Simulation summary

Within optB88-vdW//r2SCAN+rVV10, the reaction Ru(EtCp)2 → Ru(EtCp)* + EtCp* (Ru(EtCp)2 = bis(ethylcyclopentadienyl)ruthenium) on clean amorphous HfO2 (1.19 nm² of surface per supercell) (remark: r2SCAN+rVV10 missed its lab check on barriers; a lower path may exist; crowded by its periodic images; one patch of a glass that a learned potential made) is found to have an activation energy from the adsorbed state of 2.34 eV.
Within r2SCAN+rVV10, the reaction Mo(CO)6 → Mo(CO)5* + CO on TiN(111), with a full layer of NH in the places of the next N (0.93 nm² cell) (remark: this method missed its lab check on barriers; a lower path may exist) is found to have an activation energy from the adsorbed state of 1.29 eV and a transition-state energy referenced to the reactants at infinite separation of 0.83 eV.
Within rev-vdW-DF2//r2SCAN+rVV10, the reaction Si-H* + MoO2Cl2 → Si-MoO2Cl* + HCl on Si(110), with one H on each top Si atom (1.25 nm² cell) (remark: r2SCAN+rVV10 missed its lab check on barriers; a higher saddle may lie on the way; a spin crossing wasn't calculated; an unconfirmed saddle) is found to have an activation energy from the adsorbed state of 1.68 eV and a transition-state energy referenced to the reactants at infinite separation of 1.36 eV.
Within optB88-vdW//r2SCAN+rVV10, the reaction Cl* + HfCp(NMe2)3 → NMe2* + Hf(C5H5)Cl(NMe2)2 (HfCp(NMe2)3 = (cyclopentadienyl)tris(dimethylamido)hafnium) on (101) surface of α-cristobalite SiO2 with an areal chlorine density of 4.9 nm⁻² (1.63 nm² of surface per supercell) (remark: r2SCAN+rVV10 missed its lab check on barriers; a lower path may exist) is found to have an activation energy from the adsorbed state of 0.91 eV and a transition-state energy referenced to the reactants at infinite separation of 0.07 eV.